Simulation summary

Calculations on the reaction HCHO* → CH2* + O* on Ru(0001) precovered with 1.3 COD per nm² (1.59 nm² cell, cod: 1,5-cyclooctadiene) with harmonic transition-state theory on rev-vdW-DF2 (remark: this method missed its lab check on clean surfaces' barriers) yield a log10 k_f(200 °C) in s⁻¹ of 4.7, a log10 k_f(300 °C) in s⁻¹ of 6.2, a log10 k_f(400 °C) in s⁻¹ of 7.3 and a log10 of the reverse rate constant in s⁻¹ at 300 °C, per site at unit coverages of -3.6. With r²SCAN molecular dynamics, we obtain for the recoil ejection of HfS from the surface of monoclinic HfO2(-111):S (3.1 S per nm² in place of O, initially bare) (E_kick = 17.27 eV away from the surface along its normal, on HfS as a whole incl. bridging ligands, single run, 4 Hf-O, 1 Hf-S and 1 S-Hf anchoring bonds, Hf 1.48 Å below the topmost atom, 1.31 nm² cell, 0 K, fragment tracked as kicked atoms with attached ligands, dissociated ones removed) (remark: may be off, as the trajectory didn't conserve energy well) a departing fragment's kinetic energy normal to the surface at 140.83 fs of 1.62 eV, a departing fragment's kinetic energy normal to the surface at 182.83 fs of 1.12 eV, a departing fragment's kinetic energy normal to the surface at 245.82 fs of 0.80 eV and a departing fragment's kinetic energy normal to the surface at 314.82 fs of 0.69 eV. With DFT-HSE06, we obtain for a Fe_Mg center in magnesium oxide [Fm-3m, No. 225] (charge +2, spin 2, about D4h symmetry, nucleus: O with 1 Fe at 1.90 Å and 5 Mg at 2.14 to 2.39 Å, 1.9 Å from the atom with the most spin, mean of 4 alike) a smallest-magnitude principal value of the ¹⁷O hyperfine tensor of 0.47 MHz, an intermediate-magnitude principal value of the ¹⁷O hyperfine tensor of -7.47 MHz, an oxygen-17 hyperfine interaction tensor eigenvalue farthest from zero of -8.75 MHz and an A_iso^core(¹⁷O) of 0.40 MHz. With HSE06 on r²SCAN geometries, we obtain for an H atom (neighbours Zn at 1.56 Å (which has 3 O), Zn at 1.65 Å (3 O); nearest O at 2.25 and 2.71 Å) at an O vacancy holding one H (charge -1; as H on metal; the missing O was bonded to 2 In and 1 Zn; nearest metals In at 1.8 Å, In at 1.9 Å, Zn at 2.2 Å, Ga at 3.3 Å and Zn at 3.5 Å) in amorphous InGaZnO4 generated with a cooling rate of 3 K/ps (remark: such values missed their lab check, which had only other elements; a learned potential made the glass; it may ionize in a larger cell; metals trap two of the electrons, and in HSE06 such forms are almost never as stable as charge +1) a ²H NMR quadrupolar coupling parameter C_Q of 0.073 MHz and a η_Q of 0.61. With rev-vdW-DF2, we obtain for the band of the C-C stretch of CH3 bonded to C (one mode per cell) at the reacting site after the step O-MoCl4* + AlEt3 → O-MoEtCl3* + AlEt2Cl (earlier: MoCl5 binds at O-H and loses Cl as HCl) on (101) surface of α-cristobalite SiO2 with 4.9 Q³ silanols/nm² (in-plane cell area of 1.6 nm²) (remark: such values missed their lab check in r2SCAN+rVV10; the product may have lower forms) a band position (harmonic approximation) of 972 1/cm. With RPBE, we obtain for bcc Mo asymmetric Σ75 (3 -4 0)/(2 -11 10) GB, 52.2° misorientation, with interstitial F (129 sites prescreened with a machine-learned potential, this one at rank 117 from the most stable, 0.67 solute atoms per square nanometre) (remark: not checked against measurements) an E_seg relative to the most stable site in bulk Mo (negative if bound) of -0.08 eV. With CCSD(T)//ωB97X-D3(BJ), we obtain for the gas-phase dissociative electron attachment e⁻ + Mo(CO)3(NH3) → Mo(CO)2(NH3)⁻ + CO (remark: not checked against measurements) a 0 K thermochemical threshold energy of 1.70 eV. With ωB97M-V/SMD//B3LYP-D4 with 12 explicit outer waters, we obtain for [LaF4(H2O)3]⁻ = [LaF4(OH)(H2O)2]²⁻ + H⁺ (aqueous) (remark: this method missed its lab check; the method's mean absolute error on like measurements is 1.6 log units) a pKa value at 25 °C of 15.7 and a standard free energy of reaction (ΔG°_r, 25 °C) of 89.9 kJ mol⁻¹. Calculations on Si3Ge (P-4m2) with Tl on 3.12% of the Ge sites (3.8×10²⁰ cm⁻³) (ordered alloy, periodic array of neutral dopants, at the undoped r2SCAN lattice, no spin-orbit coupling) with DFT-r2SCAN (remark: not checked against measurements) yield a VBM position above E_F of 0.181 eV and a conduction band minimum relative to the Fermi level of 0.591 eV. With rev-vdW-DF2, we obtain for the bond-breaking step that turns adsorbed SiI3 into adsorbed SiI2 plus iodine adatom on Si/Ti-terminated Ti5Si3(0001) (remark: this method missed its lab check; the program warned about an electronic state; the barrier may be far too high, as the path may not begin at the reactant's lowest pose; no saddle, as the path falls straight to the products; further bonds break past the saddle) an activation energy along the proposed path, from the adsorbed reactant of 0.32 eV. With r²SCAN + one-dimensional multiphonon theory with HSE06 coupling, we obtain for a Si_B center in hexagonal boron nitride (overall spin moment 0 μB when the defect charge is +1, 1 μB when it is 0) (remark: one vibration describes it poorly; such values missed their lab check badly, and real capture can be far faster) a hole trapping cross-section at room temperature, direct multiphonon mechanism, trap charge 0 before capture of 3.7e-19 cm². With r²SCAN ΔSCF, we obtain for an O atom (of a hydroxyl; neighbours In at 2.09 Å (which has 4 O), In at 2.35 Å (7 O), In at 2.53 Å (6 O); H at 0.974 Å; 0.97 Å from the defect) at interstitial H (charge -1; as a hydroxyl; nearest metals Ga at 2.3 Å, In at 2.4 Å, In at 2.5 Å, In at 2.7 Å and In at 2.8 Å) in amorphous In-Ga-O with In:Ga = 2:1 (remark: a learned potential made the glass; it may ionize in a larger cell; metals trap two of the electrons, and in HSE06 such forms are almost never as stable as charge +1; without the cell's charged background, about 0.2 eV higher per unit of positive charge) an O 1s core-level binding energy shift relative to the O average in the defect-free film of 0.87 eV. Calculations on the aqueous cleavage of the Si-N bond of Si(NH2)2F-NHSiH3 (a cluster model of silicon nitride) by HF2⁻ with NH4⁺ (3 further explicit waters, etchant at 1 mol/L, its parts already together, associative path) with PBE0-D3(BJ)/SMD//B3LYP-D4 (remark: this method missed its lab check; in ωB97M-V/SMD it lies below a neighboring minimum, so is no barrier from that side) yield a G(TS1) − G(separated reactants) for Si–F formation at 25 °C of 25.7 kJ mol⁻¹. Calculations on the cleavage of the Si–N bond in the silicon nitride model cluster Si(NHSiH3)(NH2)2-NH2 by aqueous OH⁻ in the presence of N(CH3)4⁺ (associative route in 1 M pre-associated etchant with 3 extra explicit solvent waters) with LC-ωPBE-D3(BJ)/SMD//B3LYP-D4 (remark: this method missed its lab check; ωB97M-V's Si-N barriers are far below those from measured etch rates) yield a Gibbs free energy barrier at 25 °C (largest rise from the reactants or any preceding minimum) of 69.3 kJ mol⁻¹ and a log10 of the per-bond transition state theory rate in s⁻¹ at 25 °C with 1 M preformed etchant complex of 0.6. Calculations on an N atom (bonded to 4 Si at 1.78 to 1.95 Å; 3.5 Å from the defect's centre; 3.5 Å into the amorphous Si3N4 from the interface at the metal face (0001) of Al0.25Ga0.75N) at an N vacancy (charge +3; 5.3 Å into the amorphous Si3N4 from the interface at the N face (000-1) of Al0.25Ga0.75N) in a stack of Si3N4 on the polar faces of Al0.25Ga0.75N with DFT-HSE06 (remark: one small model of the interface; includes a wider rearrangement of the stack; atoms move off their sites) yield a ground-state IAO charge of N of -1.02 e. Calculations on Rh on Ni's site in Ni2Si [Pnma] (the lowest of the inequivalent sites) with DFT-r2SCAN (remark: not checked against measurements) yield a defect formation energy of dissolved Rh, chemical potentials fixed by bulk Rh and bulk Ni of -0.37 eV. Calculations on wurtzite GaN with Mg on 16.7% of the cation sites and Ti on 16.7% of the cation sites ((0001) film at +2% biaxial strain, one quasi-random Ga32Mg8Ti8N48 cell, uniform polarization reversal through the layered hexagonal structure) with DFT-PBEsol (remark: not checked against measurements) yield a ferroelectric switching barrier of 250.0 meV per formula unit, an E_reversed − E_initial (dopants fixed in place) of 0.7 meV per formula unit and a spontaneous polarisation along c, taken as half the switched charge of 118.6 μC cm⁻². Calculations on a Zn atom (bonded to 4 O; 2.80 Å from the defect) at an O vacancy holding two H (charge 0; as two H on metals; the missing O was bonded to 1 In and 2 Zn; nearest metals Zn at 1.9 Å, In at 2.1 Å, Zn at 2.1 Å, Zn at 2.8 Å and Zn at 3.0 Å) in non-crystalline In–Ga–Zn oxide with [In]:[Ga]:[Zn] = 5:1:6 with DFT-r2SCAN (remark: not checked against measurements; a learned potential made the glass; includes a lasting rearrangement of the glass; with the core hole its sign may differ) yield a Zn 1s binding energy shift in the initial-state approximation, relative to the Zn mean in the pristine film of 0.25 eV and a defect-induced initial-state shift in the Zn 1s binding energy of the same atom of -0.02 eV. With PBE0-D3(BJ) on r²SCAN+rVV10 geometries, we obtain for one NO molecule in porous organosilica glass (SiCOH) with Me/Si = 2/3 (simulation cell: Si27C18O45H54) (remark: not checked against measurements; the glass is a bond-switching model; the search can miss sites where the gas takes an electron or reacts; in some cells the top is approximate, as no saddle converged, or a lower path may be missing) a median permeation barrier over 5 cells (highest point on the lowest-barrier path through the glass, relative to the free gas) of -0.13 eV and an activation energy for diffusion, from the most stable site to the top of the easiest path through the glass (median of 5 cells) of 0.07 eV. Calculations on interstitial Fe in cubic BAs [F-43m] (charge +1, 3 unpaired electrons, no free-carrier scattering, 1e20 defects/cm³) with PBEsol (partly with r²SCAN force constants) + T-matrix and Boltzmann transport (remark: the same calculation in r2SCAN missed its lab check on dopants that give free carriers; leaves out scattering by the defect's spin or reorientation; rough, as its electronic state depends on the k-points; sensitive to a small gap between the defect's levels) yield a lattice thermal conductivity κ_L at room temperature with the defect modeled as a massless force-constant perturbation of 161 W m-1 K-1. With PBEsol on r²SCAN geometries, we obtain for Ir migration by the vacancy mechanism in HfB2 [P6/mmm] (on Hf's site, paired with a vacancy of Hf) (remark: not checked against measurements; activation energies built on it missed their lab check) an E_m in the (001) plane of 5.30 eV, an upper bound on the migration barrier for three-dimensional diffusion of 8.63 eV and a peak energy of the highest impurity–vacancy exchange step, measured from the most strongly bound impurity–vacancy pair of 2.95 eV. Calculations on the reaction O-H* + ZnCl2 → O-ZnCl* + HCl (first ligand exchange) on OH-terminated β-Ga2O3(010) with 5.8 terminal OH/nm² plus 5.8 bridging OH/nm² (A = 1.37 nm² per surface cell) with r²SCAN+rVV10 (remark: the saddle covers only a later part of the step) yield a zero-point vibrational energy (ZPVE) correction to the barrier height, measured from the adsorbed state of -0.14 eV. With r²SCAN+rVV10, we obtain for the reaction Et* → CH2=CH2* + H* (ligand's decomposition on a metal; following C2H6 → Et* + H) on adsorbate-free W(110) (A = 1.13 nm² per surface cell) a Bader atomic charge Q(H) of the reacting atom in the transition-state structure of -0.16 e. With r²SCAN+rVV10//rev-vdW-DF2, we obtain for the reaction Ir(CH2CHCHCH2)Cp(g) + CH3OH(g) → Ir(s) + 9/2 C2H2(g) + CO(g) + 3 H2(g) (remark: this method missed its lab check, putting depositions too far uphill) a reaction energy without zero-point or thermal corrections of 11.24 eV, a ΔG at 200 °C with each gas at 1 bar of 5.56 eV, a ΔG at 300 °C with each gas at 1 bar of 4.59 eV and a ΔG at 400 °C with each gas at 1 bar of 3.60 eV. With transition-state theory on RPBE with PBEsol's prefactor, we obtain for an isolated Co adatom at the A-type step (square microfacet) of Pd(111) (remark: the same calculation in r2SCAN+rVV10 missed its lab check on barriers; the adatom is metastable, as it's lower once it enters or rearranges the surface; the slab's magnetism may be an artefact; the prefactor is assumed, and may be tenfold off) a per-path rate constant for interlayer exchange down the step at 25 °C of 4.5e+10 s⁻¹ and a per-path rate constant for interlayer exchange down the step at 100 °C of 1.1e+11 s⁻¹. Calculations on a Ga atom (neighbours O at 1.83, 1.88 and 1.90 Å; H at 1.56 Å; nearest metal Zn at 3.03 Å; 1.56 Å from the defect) at interstitial H (charge -1; as H on metal; nearest metals Ga at 1.6 Å, Zn at 2.1 Å, Ga at 2.9 Å, Zn at 3.0 Å and Zn at 3.3 Å) in amorphous Ga-Zn-O with Ga:Zn = 1:1 with HSE06 on r²SCAN geometries (remark: such values missed their lab check; a learned potential made the glass; usually not the lowest form at this charge) yield a ⁷¹Ga quadrupole coupling constant (C_Q) of -21.2 MHz and a η_Q of 0.40. Calculations on aqueous Si-O scission with HF2⁻ as the etching species (Si(OSiH3)F2-OSiH3 cluster for SiO2) (1 additional explicit water molecule(s), etchant 1 mol/L, associative pathway) with r²SCAN-D4/SMD//B3LYP-D4 (remark: this method missed its lab check; with so few waters the barrier may be far off) yield a Gibbs free energy barrier at 25 °C (largest rise from the reactants or any preceding minimum) of 31.7 kJ mol⁻¹ and a log10 of the reaction rate per bond in 1/s from the Eyring equation at 25 °C with 1 M etchant of 7.2. With r²SCAN+rVV10 on rev-vdW-DF2 geometries, we obtain for an ordered monolayer of the phosphonic acid C6H2F5O3P (R-PO(OH)2 → RPO3H* + ½ H2, R = pentafluorophenyl) on bare Ag(111) (2.78 molecules per nm², 1 per cell) (remark: this kind of calculation missed its lab check; such changes were mostly too negative) a work function shift ΔΦ on coating of 0.72 eV. With DD-PBE0, we obtain for substitutional F on the O site in amorphous Ga-Zn-O (Ga:Zn = 5:1) (O site, originally CN = 3 with r(O–Ga) = 1.84, 1.92, 1.96 Å) (remark: a learned potential made the glass; not checked against measurements; one site in one model) a Fermi level, counted upwards from the conduction band minimum, at which the ion takes two electrons and parts into a neutral O vacancy and a distant ion (charge +1) of -0.21 eV. With transition-state theory on RPBE with PBEsol's prefactor, we obtain for a lone Ag adatom on stepped Pt(111) at the B step (triangular microfacet) (remark: the same calculation in r2SCAN+rVV10 missed its lab check on barriers; the program warned about an electronic state) a per-path rate constant for hopping along the foot of the step at 25 °C of 2.1e+08 s⁻¹, a per-path rate constant for hopping along the foot of the step at 100 °C of 1.3e+09 s⁻¹, a per-path rate constant for hopping along the foot of the step at 250 °C of 9.9e+09 s⁻¹ and a per-path rate constant for hopping along the foot of the step at 400 °C of 3.1e+10 s⁻¹. Calculations on an O atom (bonded to 3 Zn; 3.16 Å from the defect) at interstitial H (charge -1; as a hydroxyl; nearest metals Ga at 2.4 Å, Zn at 2.6 Å, Zn at 2.7 Å, Zn at 2.8 Å and Zn at 2.8 Å) in amorphous Ga-Zn-O with Ga:Zn = 1:5 with DFT-r2SCAN (remark: such values missed their lab check; a learned potential made the glass; metals trap two of the electrons, and in HSE06 such forms are almost never as stable as charge +1; includes a lasting rearrangement of the glass) yield a ¹⁷O C_Q of 3.97 MHz and a η_Q of 0.28. Calculations on the reaction Co(EtCp)2(g) + 4 chd(g) → Co(s) + 19/3 C6H6(g) + 6 H2(g) (chd: 1,3-cyclohexadiene) with ωB97M(2) with measured sublimation enthalpies (remark: the same calculation in ωB97M-V missed its lab check) yield a Δ_rH(298 K) of 0.52 eV.